First-principles data

When the 193Ir Mössbauer spectrum of La4Ir2Pt (I-42d) is calculated with DFT-r2SCAN, the iridium quadrupole splitting Δ is -4.80 mm/s, the zz component of the Ir electric-field-gradient tensor in its principal axis system is -30.8 ×10²¹ V/m² and the Ir quadrupolar asymmetry parameter η$_{Q}$ is 0.25. We ran DFT-r2SCAN on the 193Ir Mössbauer spectrum of Pb2Ir2O7 (Fd-3m) and found that its iridium quadrupole splitting Δ is -0.38 mm/s, its zz component of the Ir electric-field-gradient tensor in its principal axis system is -2.47 ×10²¹ V/m² and its Ir quadrupolar asymmetry parameter η$_{Q}$ is 0.00. When the 193Ir Mössbauer spectrum of Ir$_{2}$NiBa (R-3m) is calculated with DFT-r2SCAN, the iridium quadrupole splitting Δ is 3.41 mm/s, the zz component of the Ir electric-field-gradient tensor in its principal axis system is 22.1 ×10²¹ V/m² and the Ir quadrupolar asymmetry parameter η$_{Q}$ is 0.00. We ran DFT-r2SCAN on the 193Ir Mössbauer spectrum of SrIrIO6 (P312) and found that its iridium quadrupole splitting Δ is 0.48 mm/s, its zz component of the Ir electric-field-gradient tensor in its principal axis system is 3.09 ×10²¹ V/m² and its Ir quadrupolar asymmetry parameter η$_{Q}$ is 0.00. When the 193Ir Mössbauer spectrum of Ir$_{4}$Cu$_{3}$O$_{12}$ (Im-3) is calculated with DFT-r2SCAN, the iridium quadrupole splitting Δ is 1.70 mm/s, the zz component of the Ir electric-field-gradient tensor in its principal axis system is 11.0 ×10²¹ V/m² and the Ir quadrupolar asymmetry parameter η$_{Q}$ is 0.00. When the 197Au Mössbauer spectrum of Zr2CuAu (Pmma) is calculated with DFT-r2SCAN, the gold quadrupole splitting Δ is -1.46 mm/s, the zz component of the Au electric-field-gradient tensor in its principal axis system is -12.9 ×10²¹ V/m² and the Au quadrupolar asymmetry parameter η$_{Q}$ is 0.65. When the 193Ir Mössbauer spectrum of NaIrH2Cl8 (C2/m) is calculated with r2SCAN+rVV10, the iridium quadrupole splitting Δ is 4.40 mm/s, the zz component of the Ir electric-field-gradient tensor in its principal axis system is 28.5 ×10²¹ V/m² and the Ir quadrupolar asymmetry parameter η$_{Q}$ is 0.05. When the 193Ir Mössbauer spectrum of PdIrSi (Pnma) is calculated with DFT-r2SCAN, the iridium quadrupole splitting Δ is 0.42 mm/s, the zz component of the Ir electric-field-gradient tensor in its principal axis system is 2.71 ×10²¹ V/m² and the Ir quadrupolar asymmetry parameter η$_{Q}$ is 0.30. When the 197Au Mössbauer spectrum of AuPd$_{2}$Mg$_{3}$Y$_{3}$ (P-62m) is calculated with DFT-r2SCAN, the gold quadrupole splitting Δ is 0.72 mm/s, the zz component of the Au electric-field-gradient tensor in its principal axis system is 6.81 ×10²¹ V/m² and the Au quadrupolar asymmetry parameter η$_{Q}$ is 0.00. When the 197Au Mössbauer spectrum of AuFeMn$_{2}$N (P4/mmm) is calculated with DFT-r2SCAN, the gold quadrupole splitting Δ is -0.17 mm/s, the zz component of the Au electric-field-gradient tensor in its principal axis system is -1.58 ×10²¹ V/m² and the Au quadrupolar asymmetry parameter η$_{Q}$ is 0.00. When the 197Au Mössbauer spectrum of Ba2Ag3AuSb4 (P-4m2) is calculated with r2SCAN+rVV10, the gold quadrupole splitting Δ is -0.27 mm/s, the zz component of the Au electric-field-gradient tensor in its principal axis system is -2.58 ×10²¹ V/m² and the Au quadrupolar asymmetry parameter η$_{Q}$ is 0.00. When the 197Au Mössbauer spectrum of Sr2AuZn3 (Fmmm) is calculated with DFT-r2SCAN, the gold quadrupole splitting Δ is 2.82 mm/s, the zz component of the Au electric-field-gradient tensor in its principal axis system is 26.5 ×10²¹ V/m² and the Au quadrupolar asymmetry parameter η$_{Q}$ is 0.05. When the 197Au Mössbauer spectrum of Sr2Mg3Au2 (C2/m) is calculated with DFT-r2SCAN, the gold quadrupole splitting Δ is 1.71 mm/s, the zz component of the Au electric-field-gradient tensor in its principal axis system is 15.5 ×10²¹ V/m² and the Au quadrupolar asymmetry parameter η$_{Q}$ is 0.49. When the 197Au Mössbauer spectrum of In$_{6}$AuGe$_{2}$ (P-62m) is calculated with DFT-r2SCAN, the gold quadrupole splitting Δ is 0.35 mm/s, the zz component of the Au electric-field-gradient tensor in its principal axis system is 3.28 ×10²¹ V/m² and the Au quadrupolar asymmetry parameter η$_{Q}$ is 0.00. We ran DFT-r2SCAN on the 197Au Mössbauer spectrum of AuTi$_{3}$C (P2$_{1}$/m) and found that its gold quadrupole splitting Δ is -1.89 mm/s, its zz component of the Au electric-field-gradient tensor in its principal axis system is -17.1 ×10²¹ V/m² and its Au quadrupolar asymmetry parameter η$_{Q}$ is 0.49. We ran DFT-r2SCAN on the 193Ir Mössbauer spectrum of Mg5Rh2Ir (I4/mmm) and found that its iridium quadrupole splitting Δ is 1.86 mm/s, its zz component of the Ir electric-field-gradient tensor in its principal axis system is 12.0 ×10²¹ V/m² and its Ir quadrupolar asymmetry parameter η$_{Q}$ is 0.00. We ran r2SCAN+rVV10 on the 193Ir Mössbauer spectrum of Bi$_{6}$IrCo (C2/m) and found that its iridium quadrupole splitting Δ is -0.39 mm/s, its zz component of the Ir electric-field-gradient tensor in its principal axis system is -2.48 ×10²¹ V/m² and its Ir quadrupolar asymmetry parameter η$_{Q}$ is 0.31. We ran DFT-r2SCAN on the 197Au Mössbauer spectrum of Ca4Pd3Au (P4/mmm) and found that its gold quadrupole splitting Δ is -0.02 mm/s, its zz component of the Au electric-field-gradient tensor in its principal axis system is -0.23 ×10²¹ V/m² and its Au quadrupolar asymmetry parameter η$_{Q}$ is 0.00. When the 193Ir Mössbauer spectrum of IrLa$_{6}$P$_{2}$S$_{3}$ (C2/m) is calculated with r2SCAN+rVV10, the iridium quadrupole splitting Δ is 2.84 mm/s, the zz component of the Ir electric-field-gradient tensor in its principal axis system is 17.4 ×10²¹ V/m² and the Ir quadrupolar asymmetry parameter η$_{Q}$ is 0.62. We ran DFT-r2SCAN on the 197Au Mössbauer spectrum of AuLi$_{4}$NaO$_{4}$ (C2/m) and found that its gold quadrupole splitting Δ is 1.95 mm/s, its zz component of the Au electric-field-gradient tensor in its principal axis system is 18.3 ×10²¹ V/m² and its Au quadrupolar asymmetry parameter η$_{Q}$ is 0.19. When the 197Au Mössbauer spectrum of AuPtBa$_{6}$ (P-31c) is calculated with DFT-r2SCAN, the gold quadrupole splitting Δ is 0.19 mm/s, the zz component of the Au electric-field-gradient tensor in its principal axis system is 1.75 ×10²¹ V/m² and the Au quadrupolar asymmetry parameter η$_{Q}$ is 0.00. We ran DFT-r2SCAN on the 197Au Mössbauer spectrum of AuPdTi$_{3}$ (I4mm) and found that its gold quadrupole splitting Δ is -2.55 mm/s, its zz component of the Au electric-field-gradient tensor in its principal axis system is -24.1 ×10²¹ V/m² and its Au quadrupolar asymmetry parameter η$_{Q}$ is 0.00. We ran DFT-r2SCAN on the 197Au Mössbauer spectrum of AuLa$_{3}$SiS$_{7}$ (P6$_{3}$) and found that its gold quadrupole splitting Δ is 3.79 mm/s, its zz component of the Au electric-field-gradient tensor in its principal axis system is 35.7 ×10²¹ V/m² and its Au quadrupolar asymmetry parameter η$_{Q}$ is 0.00. We ran r2SCAN+rVV10 on the 197Au Mössbauer spectrum of AuY$_{6}$Te$_{2}$ (Pnma) and found that its gold quadrupole splitting Δ is 2.49 mm/s, its zz component of the Au electric-field-gradient tensor in its principal axis system is 23.2 ×10²¹ V/m² and its Au quadrupolar asymmetry parameter η$_{Q}$ is 0.29. We ran DFT-r2SCAN on the 193Ir Mössbauer spectrum of Ga$_{4}$Au$_{3}$IrLa$_{2}$ (P-4m2) and found that its iridium quadrupole splitting Δ is -1.35 mm/s, its zz component of the Ir electric-field-gradient tensor in its principal axis system is -8.73 ×10²¹ V/m² and its Ir quadrupolar asymmetry parameter η$_{Q}$ is 0.00. We ran r2SCAN+rVV10 on the 197Au Mössbauer spectrum of Ba3Au2Bi4 (C2/m) and found that its gold quadrupole splitting Δ is 2.81 mm/s, its zz component of the Au electric-field-gradient tensor in its principal axis system is 25.2 ×10²¹ V/m² and its Au quadrupolar asymmetry parameter η$_{Q}$ is 0.58. We ran DFT-r2SCAN on the 197Au Mössbauer spectrum of Zn$_{4}$AuPt$_{3}$Ca$_{2}$ (P-4m2) and found that its gold quadrupole splitting Δ is 2.24 mm/s, its zz component of the Au electric-field-gradient tensor in its principal axis system is 21.1 ×10²¹ V/m² and its Au quadrupolar asymmetry parameter η$_{Q}$ is 0.00. When the 193Ir Mössbauer spectrum of IrLaBa$_{2}$ (R3m) is calculated with DFT-r2SCAN, the iridium quadrupole splitting Δ is -1.31 mm/s, the zz component of the Ir electric-field-gradient tensor in its principal axis system is -8.51 ×10²¹ V/m² and the Ir quadrupolar asymmetry parameter η$_{Q}$ is 0.00. When the 193Ir Mössbauer spectrum of IrTa$_{2}$B$_{2}$ (Immm) is calculated with DFT-r2SCAN, the iridium quadrupole splitting Δ is 1.34 mm/s, the zz component of the Ir electric-field-gradient tensor in its principal axis system is 8.29 ×10²¹ V/m² and the Ir quadrupolar asymmetry parameter η$_{Q}$ is 0.56. We ran DFT-r2SCAN on the 197Au Mössbauer spectrum of La7Pt4Au (Cm) and found that its gold quadrupole splitting Δ is -1.45 mm/s, its zz component of the Au electric-field-gradient tensor in its principal axis system is -13.5 ×10²¹ V/m² and its Au quadrupolar asymmetry parameter η$_{Q}$ is 0.25. When the 197Au Mössbauer spectrum of ordered AuSn$_{0.5}$Ge$_{0.5}$ (R-3m) is calculated with DFT-r2SCAN, the gold quadrupole splitting Δ is 0.34 mm/s, the zz component of the Au electric-field-gradient tensor in its principal axis system is 3.16 ×10²¹ V/m² and the Au quadrupolar asymmetry parameter η$_{Q}$ is 0.08. We ran DFT-r2SCAN on the 193Ir Mössbauer spectrum of IrEu$_{4}$ (I4$_{1}$/amd) and found that its iridium quadrupole splitting Δ is -2.53 mm/s, its zz component of the Ir electric-field-gradient tensor in its principal axis system is -16.4 ×10²¹ V/m² and its Ir quadrupolar asymmetry parameter η$_{Q}$ is 0.00.